Calculated properties

[r2SCAN+rVV10] RhMo₂Te₄ (P1̄): net magnetic moment = 0.00 μB per atom
[r2SCAN meta-GGA] CaSc₅Mn₃ (P2₁/m) (remark: the magnetic order is undecided): net magnetic moment = 0.00 μB per atom